## (112̄0) ordered In₀.₄Ga₀.₄Al₀.₂As surface (space group R3m, #160), film thickness 6.3 Å
PBE results
mean distance to the nearest neighbour: 2.531 Å
distance between the film's outermost nuclei: 4.957 Å
shortest distance between two atoms: 2.452 Å

## manganese phosphorus trisulfide (space group C2/m, #12), ultrathin sheet, thickness 1 layer
r2SCAN+rVV10 results
remark: not the ground state
mean distance to the nearest neighbour: 2.147 Å
height between the outermost atoms: 3.241 Å
lattice constant a: 6.052 Å

## (112̄0) NbSc surface (space group P6̄m2, #187), film thickness 9.2 Å
PBE results
mean distance to the nearest neighbour: 2.778 Å
distance between the film's outermost nuclei: 8.022 Å
shortest distance between two atoms: 2.554 Å

## (001) PdF2-type magnesium fluoride surface, film thickness 10.0 Å
PBE results
mean distance to the nearest neighbour: 1.983 Å
distance between the film's outermost nuclei: 9.041 Å
shortest distance between two atoms: 1.905 Å

## CSi4 (space group C2/m), (010) surface, 7.0 Å film
PBEsol results
mean distance to the nearest neighbour: 1.981 Å
distance between the film's outermost nuclei: 6.395 Å
shortest distance between two atoms: 1.416 Å

## β-Sn3N4 (space group P63/m), (0001) surface, 6.9 Å film
PBE results
mean distance to the nearest neighbour: 2.016 Å
distance between the film's outermost nuclei: 5.979 Å
shortest distance between two atoms: 1.979 Å

## (0001) hexagonal tantalum disilicide surface, film thickness 4.4 Å
PBEsol results
mean distance to the nearest neighbour: 2.561 Å
distance between the film's outermost nuclei: 2.398 Å
shortest distance between two atoms: 2.561 Å

## Li2TaNbO6 (space group R-3), (11-20) surface, 5.2 Å film
PBEsol results
mean distance to the nearest neighbour: 1.868 Å
distance between the film's outermost nuclei: 5.498 Å
shortest distance between two atoms: 1.778 Å

## ordered Hf₀.₅Ti₀.₅VO₄, ultrathin sheet
PBEsol results
mean distance to the nearest neighbour: 1.960 Å
height between the outermost atoms: 1.950 Å
lattice constant a: 6.015 Å
lattice constant b: 10.38 Å
mean distance from Ti to its 6 nearest neighbours: 1.975 Å
mean distance from Hf to its 6 nearest neighbours: 2.062 Å

## (001) AgAu₆ surface (space group C2/m, #12), film thickness 12.7 Å
PBEsol results
mean distance to the nearest neighbour: 2.789 Å
distance between the film's outermost nuclei: 11.38 Å
shortest distance between two atoms: 2.724 Å

## Ru3Ag (space group P4/mmm), (110) surface, 5.7 Å film
PBEsol results
mean distance to the nearest neighbour: 2.594 Å
distance between the film's outermost nuclei: 4.014 Å
shortest distance between two atoms: 2.511 Å

## (112̄0) cesium nickel chloride surface (space group P6₃/mmc, #194), film thickness 14.2 Å
PBEsol results
mean distance to the nearest neighbour: 2.567 Å
distance between the film's outermost nuclei: 13.66 Å
shortest distance between two atoms: 2.311 Å

## (010) C₃HfTa₂ surface (space group Immm, #71), film thickness 4.5 Å
PBEsol results
mean distance to the nearest neighbour: 2.163 Å
distance between the film's outermost nuclei: 2.318 Å
shortest distance between two atoms: 2.126 Å

## δ-gallium selenide (space group P6₃mc, #186), ultrathin sheet, 2-layer stack
r2SCAN+D3(BJ) results
mean distance to the nearest neighbour: 2.445 Å
height between the outermost atoms: 12.79 Å
mean spacing of the layers: 8.041 Å

## (111) fcc silver surface, film thickness 7.2 Å
PBE results
mean distance to the nearest neighbour: 2.917 Å
distance between the film's outermost nuclei: 4.751 Å
shortest distance between two atoms: 2.917 Å

## W2MoGeSi5 (space group Cm), (010) surface, 4.6 Å film
PBEsol results
mean distance to the nearest neighbour: 2.505 Å
distance between the film's outermost nuclei: 3.785 Å
shortest distance between two atoms: 2.476 Å

## indium monotelluride (space group R3m, #160), ultrathin sheet, thickness 1 layer
PBE+D3(BJ) results
mean distance to the nearest neighbour: 2.825 Å
height between the outermost atoms: 5.598 Å
lattice constant a: 4.315 Å

## (112̄0) chromium phosphide surface (space group P6₃/mmc, #194), film thickness 6.0 Å
LDA results
remark: doubtful
mean distance to the nearest neighbour: 2.192 Å
distance between the film's outermost nuclei: 4.746 Å
shortest distance between two atoms: 2.147 Å

## (010) BaO₂Sn surface (space group P2₁/c, #14), film thickness 16.4 Å
PBEsol results
mean distance to the nearest neighbour: 2.215 Å
distance between the film's outermost nuclei: 13.74 Å
shortest distance between two atoms: 2.050 Å

## (100) BScSe₃ surface (space group I4̄m2, #119), film thickness 3.6 Å
PBEsol results
mean distance to the nearest neighbour: 2.147 Å
distance between the film's outermost nuclei: 4.801 Å
shortest distance between two atoms: 1.875 Å

## PtS₈SnZr₂ (space group C2/m, #12), ultrathin sheet, thickness 1 layer
r2SCAN+D3(BJ) results
mean distance to the nearest neighbour: 2.470 Å
height between the outermost atoms: 2.980 Å
lattice constant a: 7.245 Å
lattice constant b: 12.47 Å

## (100) AlGeNa surface (space group P4/nmm, #129), film thickness 10.4 Å
r²SCAN results
mean distance to the nearest neighbour: 2.736 Å
distance between the film's outermost nuclei: 8.482 Å
shortest distance between two atoms: 2.468 Å

## Hf4CN (space group Cmmm), (010) surface, 7.5 Å film
PBEsol results
mean distance to the nearest neighbour: 2.209 Å
distance between the film's outermost nuclei: 6.599 Å
shortest distance between two atoms: 2.176 Å

## ordered BiSbSe₁.₅Te₁.₅ (space group C2/m, #12), ultrathin sheet, 2-layer stack
PBE+D3(BJ) results
mean distance to the nearest neighbour: 2.901 Å
height between the outermost atoms: 17.01 Å
mean spacing of the layers: 9.752 Å

## α-SnO (space group P4/nmm), sheet, 4 layers
PBE+D3(BJ) results
mean distance to the nearest neighbour: 2.245 Å
height between the outermost atoms: 16.71 Å
mean spacing of the layers: 4.788 Å

## (100) loellingite iron diarsenide surface, film thickness 10.5 Å
PBEsol results
remark: doubtful
mean distance to the nearest neighbour: 2.291 Å
distance between the film's outermost nuclei: 9.811 Å
shortest distance between two atoms: 2.246 Å

## (101̄0) NiAs-type chromium monotelluride surface, film thickness 7.0 Å
PBEsol results
mean distance to the nearest neighbour: 2.741 Å
distance between the film's outermost nuclei: 5.877 Å
shortest distance between two atoms: 2.735 Å

## Cl₆FeSc (space group R3, #146), ultrathin sheet, 2-layer stack
rev-vdW-DF2 results
mean distance to the nearest neighbour: 2.408 Å
height between the outermost atoms: 8.634 Å
mean spacing of the layers: 5.838 Å

## zinc-blende GaP (space group F-43m), (110) surface, 15.6 Å film
PBE results
mean distance to the nearest neighbour: 2.367 Å
distance between the film's outermost nuclei: 14.05 Å
shortest distance between two atoms: 2.342 Å

## (110) Hg₂K surface (space group Imma, #74), film thickness 9.0 Å
PBE results
mean distance to the nearest neighbour: 3.296 Å
distance between the film's outermost nuclei: 8.325 Å
shortest distance between two atoms: 3.096 Å

## (010) GeO₄Ti surface (space group Cmmm, #65), film thickness 6.4 Å
PBEsol results
mean distance to the nearest neighbour: 1.842 Å
distance between the film's outermost nuclei: 5.971 Å
shortest distance between two atoms: 1.791 Å

## InGa3As4 (space group Cm), (010) surface, 10.2 Å film
PBEsol results
mean distance to the nearest neighbour: 2.469 Å
distance between the film's outermost nuclei: 8.858 Å
shortest distance between two atoms: 2.416 Å